Task: estimate the r2SCAN on r2SCAN+rVV10 geometries result for a free-standing (0001) film of 6 cation layers cut from hexagonal (P-3m1) La2O3 (indexed on a 3.9 × 3.9 × 6.1 Å cell, 2×2 cell, bare, doped with 1 Si for La and 1 N for O per 53 Å² cell, dopants in the second cation layer) (remark: not checked against measurements).
Answer: solution energy (taking up α-cristobalite and NH3 and giving off hexagonal La2O3 and H2O) 3.193 eV per Si and change in the vacuum level difference across the slab relative to the undoped slab (surface closer to the dopants minus surface farther away) 0.40 eV

Task: estimate the r2SCAN on r2SCAN+rVV10 geometries result for a vacuum-separated HfO₂ (111) slab containing 6 cation planes and constructed from the non-centrosymmetric orthorhombic structure (space group Pca2_1) (polar axis along c, 1×2 supercell, positive face with 2 added OH⁻ and negative face with 2 added H⁺, 1 substitutional Si on Hf per 90 Å² cell, dopants in the middle layers) (remark: not checked against measurements).
Answer: Si incorporation energy with uptake of α-cristobalite SiO2 and release of monoclinic HfO₂ 2.332 eV per Si